Computed values

| formula | space group | system | theory | remark | result |
|---|---|---|---|---|---|
| manganese nickel selenide (MnNiSe₂) | #164 | (101̄0) slab, 12.6 Å slab | r2SCAN meta-GGA | - | net magnetic moment 1.65 μB/atom |
| Y3Co2Al9 | C2/m | neutral Co-on-Y antisite (17-fold site), 28-atom cell | r2SCAN meta-GGA | - | mean outward shift of the defect site's first shell of neighbours -0.065 Å; largest shift of a host atom 1.447 Å |
| NbAu₂Zn₃ intermetallic | #123 | - | SOGGA | - | calculated band gap 0.00 eV |
| W3MoSe5Te3 | P1 | - | r²SCAN+rVV10 | - | lattice constant a 3.387 Å; lattice constant b 5.852 Å; lattice constant c 14.12 Å |
| Ru₅CuAl₆ intermetallic | #71 | - | AM05 | - | density of states within about 0.4 eV of the Fermi level 0.560 states/eV per atom |
| TaIrAl intermetallic | #189 | neutral tantalum on the aluminum site (Ta_Al), relative to the pure elements, supercell of 27 atoms | r2SCAN meta-GGA | - | formation energy 1.64 eV |
| MgSc2Au4In | R-3m | (11-20) surface, 11.7 Å film | r²SCAN+SOC | doubtful: it includes the strain energy of another functional's geometry | surface energy 1.10 J/m2 |
| MgZn₃S₂Te₂ | #6 | - | SevenNet-0 (machine-learned potential) | - | shear modulus (Hill average) 13.19 GPa; Young's modulus (Hill average) 36.24 GPa; Poisson's ratio (Hill average) 0.374; longitudinal speed of sound in a polycrystal 3.857 km/s; transverse speed of sound in a polycrystal 1.731 km/s; elastic Debye temperature 197.6 K |
| Pd₂AuSn₄ intermetallic | #166 | (101̄1) slab, 11.2 Å slab | r2SCAN meta-GGA | - | surface energy 0.65 J/m2 |
| SrMg2Cu2Sn2 | R-3m | - | optB86b-vdW | - | density of states within about 0.2 eV of the Fermi level 0.237 states/eV per atom |
| ordered GaTe₀.₅Se₀.₅ | #156 | - | r²SCAN+D3(BJ) | - | mean electron effective mass 0.14 m_e |
| gaspéite (nickelous carbonate) | - | neutral carbon self-interstitial (Cᵢ), cell size N_atoms = 40 | DFT (PBEsol) | not the ground state; doubtful: the cell isn't fully relaxed | calculated widest gap near the Fermi level 0.445 eV; calculated gap between filled and empty levels 0.000 eV |